First-principles data

| formula | system | functional | remark | ionization energy shift with respect to the bare film (referenced to the bulk band edge, average of both faces) [eV] |
|---|---|---|---|---|
| free-standing α-Al2O3(01-12) slab (corundum, R-3c) with 8 cation layers | indexed on a 4.8 × 4.8 × 13.0 Å cell, with 1 HCl taken up on each face per 24 Å² cell | one-shot HSE06 on r²SCAN+rVV10 orbitals and geometries | not checked against measurements; sensitive to the arrangement of H | 1.82 |
| free-standing (011) slab of monoclinic (P21/c) HfO2 with 8 cation layers | with 1 × (O replaced by NH) on each face per 37 Å² cell | one-shot HSE06 on r²SCAN+rVV10 orbitals and geometries | not checked against measurements; sensitive to the arrangement of H | 0.04 |
| free-standing (010) slab of monoclinic (P21/c) ZrO2 with 6 cation layers | with 4 H2O taken up on each face per 27 Å² cell | one-shot HSE06 on r²SCAN+rVV10 orbitals and geometries | not checked against measurements; some molecules are loosely bound and turn easily; sensitive to the arrangement of H | -1.22 |
| freestanding (10-10)-oriented film of wurtzite AlN (P63mc, 6 cation layers thick) | 2×1 cell, with 2 HF taken up on each face per 31 Å² cell | one-shot HSE06 on r²SCAN+rVV10 orbitals and geometries | not checked against measurements; sensitive to the arrangement of H | 2.23 |